Simulation summary

Within rVV10, cubic MoMnFeZn (No. 216) is found to have a net magnetization of 0.22 μ_B/atom.
Within r2SCAN, hexagonal Ta4MgC2As (No. 187) is found to have a V/N of 15.0 A^3/atom.
Within mTASK, triclinic C17H10N5O8S4 (No. 2) is found to have a hole effective mass mh* harmonically averaged over directions of 3.005 m₀.
Within revM06, tetragonal ordered Mg0.4Hg0.6Te (No. 119) is found to have a calculated direct gap Eg,dir of 2.320 eV and a median energy of optical transitions of 5.768 eV.